First-principles data

1. bare wurtzite ZnO(10-10) surface, surface Zn atom (bonded to 3 O; 0.3 Å below the surface's top heavy atom; one of 8 alike): HSE06 ΔSCF on r2SCAN+rVV10 geometries E_B(Zn 2p3/2) − E_B(substrate Zn 2p3/2) 0.88 eV
2. bare a-InGaZnO4 surface, surface Zn atom (bonded to 3 O, and to Cl of the adsorbate; 1.7 Å below the adsorbate-free surface's top heavy atom) beside intact adsorbed HfCl4, surface concentration Γ = 0.86 nm⁻²: PBEsol ΔSCF on r2SCAN+rVV10 geometries (remark: its lab check passed, but had no case like this; one small patch, and a learned potential made the glass) E_B(Zn 2p3/2) − E_B(substrate Zn 2p3/2) 0.55 eV